DFT results

Al2PAs (R3m) by PET-OMat-S (machine-learned potential) => wavenumber of the lowest-lying optical phonon at the Brillouin zone centre (negative if imaginary) 86.50 1/cm
SrNi2O3 (Pmmn) by PBE+U => net magnetization 0.00 μB per atom
HfSiC2 (#156) by PET-OMat-S (machine-learned potential) => enthalpy of formation -0.10 eV/atom
vacancy-ordered double perovskite cesium tellurium iodide by DFT (PBE) => calculated density 4.345 g/cm3, mean nearest-neighbour (NN) spacing 3.262 Å, lattice parameter along the a axis 12.09 Å, mean bond length between the Te site and its 6 nearest neighbours 2.973 Å; vs expt.: density = 4.7 g/cm³ (cubic), a = 11.7 Å (K2PtCl6 type, X-ray powder diffraction)
Ba3Ti2SnO9 (Cmmm), +2.4% uniaxial strain along [100] by rigid-ion Morse (force field) => E(ε) − E(0) 5.454 meV per atom, longitudinal stress in uniaxial tension (+) or compression (−) 5.418 GPa
Ga8PAs6Sb (#25), ε_biax = -2% in the (001) plane by PBEsol+D3(BJ) => hole eff. mass (directional harmonic avg.) 0.080 m0
InAl4AsSb4 (R3m) by DFT (PBE) => average volume per atom 30.0 Å^3/atom
wurtzite ZnS (P63mc) by hybrid DFT (HSE06) => calculated Eg^dir 3.323 eV; vs expt.: band gap = 3.91 eV (2H, 2 K, gap at Gamma)
chromium arsenate (#63) by PET-OMat-S+D3(BJ) (machine-learned potential) (remark: not the ground state) => wavenumber of the lowest-lying optical phonon at the Brillouin zone centre (negative if imaginary) 141.1 1/cm
Pt4GeSi (#187) by PET-OMat-S (machine-learned potential) (remark: without LO-TO splitting) => ω_max(Γ) 329 1/cm
GaAlS3 (#8) by DFT (PBEsol) (remark: doubtful) => hole eff. mass (directional harmonic avg.) 0.841 m0
MgSnO2 (P4mm) by PBE+D3(BJ) => calculated bandgap 1.46 eV